C$_{16}$H$_{14}$O$_4$S$_2$ in P$\bar{1}$, triclinic
functional: r²SCAN+rVV10
avg. Bader vol. (C): 9.8 Å³
avg. Bader vol. (H): 6.2 Å³
avg. Bader vol. (O): 16.3 Å³
avg. Bader vol. (S): 24.5 Å³